At the r2SCAN meta-GGA level, Nd2Zn5Ge4 [Amm2, #38] shows a density of 7.15 g/cm³ and a states at Fermi level of 0.235 per eV per atom. At the r2SCAN meta-GGA level, CsCo4As4 [Cmmm, #65] shows a density of 5.15 g/cm³, an energy above competing phases of 28 meV/atom, a cohesive energy of 3.72 eV/atom and a states at Fermi level of 0.22 per eV per atom. According to optB86b-vdW, Pt(SO4)2 [P-3, #147] has a density of 4.67 g/cm³ and an energy above competing phases of -35 meV/atom. At the r2SCAN meta-GGA level, BaPt2Ag [R-3m, #166] shows a density of 10.34 g/cm³, a cohesive energy of 4.56 eV/atom and a states at Fermi level of 0.407 per eV per atom. According to r2SCAN+rVV10, Ca2In13Sb [P4/mmm] has a density of 6.80 g/cm³, a cohesive energy of 2.81 eV/atom and a states at Fermi level of 0.44 per eV per atom. At the r2SCAN meta-GGA level, YIn5As6 [Cm, #8] shows a density of 5.23 g/cm³, an energy above competing phases of 129 meV/atom and a cohesive energy of 3.28 eV/atom. At the r2SCAN meta-GGA level, Sr3AgHBrF3 [Pmmn, #59] shows a density of 4.68 g/cm³, an energy above competing phases of 51 meV/atom and a cohesive energy of 4.27 eV/atom. According to r2SCAN+rVV10, MgCN2 [I-42d, #122] has a density of 3.53 g/cm³ and a cohesive energy of 5.04 eV/atom. At the r2SCAN meta-GGA level, bixbyite Ga2O3 shows a density of 6.27 g/cm³, an energy above competing phases of 34 meV/atom and a cohesive energy of 4.89 eV/atom. As measured, Ga2O3 (hexagonal) has a density of 6440 kg/m³. As measured, Ga2O3 (β, monoclinic, C2/m) has a cohesive energy of 4.9031 eV per atom (0 K). At the r2SCAN meta-GGA level, Y2CTe [Fd-3m, #227] shows a density of 5.86 g/cm³, an energy above competing phases of 77 meV/atom, a cohesive energy of 5.55 eV/atom and a states at Fermi level of 0.06 per eV per atom. At the r2SCAN+rVV10 level, HgSbF6 [P-1, #2] shows a density of 5.80 g/cm³, an energy above competing phases of 100 meV/atom and a cohesive energy of 3.25 eV/atom. At the r2SCAN+U level, NiSnGe2O7 [P1, #1] shows a density of 5.48 g/cm³ and an energy above competing phases of 60 meV/atom. According to r2SCAN meta-GGA, Ba2PbTiO6 [Pmc2_1, #26] has a density of 7.16 g/cm³, an energy above competing phases of 13 meV/atom and a cohesive energy of 5.51 eV/atom. According to r2SCAN+U, Tl2V3O7 [C2/m, #12] has a density of 5.01 g/cm³ and an energy above competing phases of 18 meV/atom. At the DFT (PBEsol) level, BaAu5 [P6/mmm, #191] shows a density of 14.53 g/cm³, an energy above competing phases of -55 meV/atom and a states at Fermi level of 0.46 per eV per atom. At the r2SCAN meta-GGA level, Ti3O2N2 [Cmmm, #65] shows a density of 4.67 g/cm³, an energy above competing phases of 101 meV/atom, a cohesive energy of 6.62 eV/atom and a states at Fermi level of 0.44 per eV per atom.